When orthorhombic ordered Sn0.5Ge0.5C [Cmmm] is calculated with hybrid DFT (HSE06) (remark: doubtful: it includes the strain energy of another functional's geometry), the mixing energy relative to GeC and SnC in the P42/mnm structure is 39.04 meV atom⁻¹.